With hybrid DFT (HSE06), we obtain for P on C's site next to P on Si's site in 4H-SiC (P63mc) (on the hexagonal site of C and the quasi-cubic site of Si, net spin 1 μB at charge +1 and 0 μB at charge 0) (remark: one charge is never the lowest (negative U); such energies were too low in their lab check) a vertical photoluminescence energy for electron capture at charge +1 of 0.10 eV, an E_abs for electron photoemission to the conduction band from q = 0 (vertical) of 1.52 eV, an Eem^vert (h⁺ capture, initial q = 0) of 1.62 eV and a vertical photoionisation energy for hole release from charge state +1 of 3.05 eV.

With DFT (r2SCAN), we obtain for an iron interstitial in GaN (gallium nitride) (net magnetization 5 μB (q = +3), 4 μB (q = +2)) (remark: one charge would lose its carrier to a band; such energies were too low in their lab check) a vertical photoluminescence energy for electron capture at charge +3 of 1.96 eV and a vertical photoionisation energy for hole release from charge state +3 of 0.40 eV.